{"formula": "bare α-Al2O3(1-102)", "case": "etch step CH3Cl(g) → CH3 (on 1 O) + Cl (on 1 Al) (CH3Cl breaking its C-Cl bond), 1.22 nm² cell", "xc": "rev-vdW-DF2//r2SCAN+rVV10", "remark": "not checked against measurements", "binding energy of the reactant to the surface (negative if bound) [eV]": -0.71, "relative energy of the product (separated reactants = 0) [eV]": -1.07}
{"formula": "Ir(111), with a quarter layer of O in fcc hollows (2×2)", "case": "recoil ejection of O from the surface, kick along the outward normal to the O atom, which has 3 O-Ir bonds to the surface and is outermost, 1.02 nm² cell at 0 K, one trajectory after a recoil of 4.96 eV", "xc": "r2SCAN molecular dynamics", "vertical rise Δz of O at 7.31 fs [Å]": 0.53, "vertical rise Δz of O at 17.17 fs [Å]": 1.05, "vertical rise Δz of O at 32.47 fs [Å]": 1.58, "vertical rise Δz of O at 50.47 fs [Å]": 2.03}